Compound; Symmetry; Case; Theory; Remark; Result; experiment
cubic ZrSrO3; Pm-3m; -; TASK; doubtful; directional harmonic mean hole mass ⟨1/mh*⟩⁻¹ 1.328 m0; -
lead zirconium niobium oxide (Pb2ZrNbO6); P4/mmm; -1.5% uniaxial strain parallel to [001]; DFT-PBE; -; "unit cell dimension a 4.153 angstrom; c 8.154 angstrom; mass density 8.200 g/cc; average distance from each atom to its closest neighbor 2.215 angstrom; shortest Pb–X distance (X in the first shell) 2.909 angstrom; maximum first-shell Pb–neighbour separation r_max 2.937 angstrom"; -
ordered Ge0.5Si0.5O2; C2; under an applied pressure of 12 GPa; DFT-PBE; -; average volume per atom 12.2 Å³/atom; -
Fe-Mn-Pt-Ni compound Fe3MnPtNi; P4mm; -; DFT-PBEsol; doubtful; net magnetization 1.01 μB/atom; -
barium lead tin oxide (BaPbSn2O6); P4/mmm; -; HSE06@PBE; -; theoretical Eg^dir 3.568 eV; -
cubic V3Si; -; -; revTPSS; -; density of states within about 0.2 eV of the Fermi energy 1.516 states/eV per atom; -
MgCs4As2Cl12; R-3m; -; SevenNet-0 (machine-learned potential); -; E_form -1.56 eV/atom; -
Mg14AlGa; Amm2; -; DFT-PBEsol; -; density of states within about 0.4 eV of the Fermi energy 0.390 states/eV per atom; -
Hf2SnGeO8; C2/m; -; DFT-PBEsol; -; theoretical energy gap 1.83 eV; -
manganese iron indium oxide (MnFeIn4O8); F-43m; (001) plane strained biaxially by +1%; DFT-PBEsol; not the ground state; theoretical energy gap 0.00 eV; -
Al3InN4; Pm-3m; -; DFT-r2SCAN; -; CBM effective mass 0.36 m0; -
BiSbSTe2; -; free-standing 2D crystal; DFT-PBEsol; doubtful; valence band maximum below the vacuum level 5.16 eV; -
ZrSi5C3Ge3; Pm; -; PET-OMAD-S (machine-learned potential); -; average volume per atom 15.3 Å³/atom; -
Ta2Be; I4/mcm; on the lattice of Ta2Si; DFT-PBEsol; -; ρ × λ parallel to the c axis 9.787 10⁻¹⁶ Ω m²; -
AlB2-type VB2; -; -0.8% uniaxial strain parallel to [1-100]; PET-OMat-S (machine-learned potential); -; "strain energy per atom 0.961 meV atom⁻¹; σ_uniaxial (tensile > 0) -4.947 GPa"; -
Ni2SO6; P42/mnm; -; DFT-r2SCAN; -; net magnetization 0.44 μB/atom; -
hexagonal diamond Si; P63/mmc; -1.5% biaxial strain in the (0001) plane; DFT-PBEsol; doubtful; mean electronic dielectric constant ε∞ 13.44; unstrained Si (Fd-3m): electronic permittivity 11.9 (300 K)
monoclinic MnSb2S4; -; (001) plane strained biaxially by -0.75%; DFT (LDA); -; net magnetization 0.71 μB/atom; -
Y4GaAlAs6; P3m1; -; DFT-PBEsol; -; CBM effective mass 0.10 m0; -
TiSSe; P3m1; at the lattice parameters of HfSSe; rev-vdW-DF2; -; bulk elastic modulus 16 GPa; -
MgZnO2; P3m1; -; rigid-ion Morse (force field); -; E − E(Fmm2) -20.76 meV atom⁻¹; -
Mn-Fe-Pd-Ni compound MnFePd3Ni3; Amm2; (001) plane strained biaxially by +3%; RPBE; -; average volume per atom 13.8 Å³/atom; -
MnPd2Ni; Pmm2; -; DFT-PBE; -; "density of states within about 0.2 eV of the Fermi energy 1.149 states/eV per atom; mean Fermi velocity ⟨vF⟩ 2.299 10⁵ m/s; spin polarization around the Fermi energy -6.95 %; maximum spin magnetic moment on a single atom 3.563 μB"; -
Fe-Ni compound Fe2Ni; Fd-3m; -; WC; -; E_form 0.20 eV/atom; -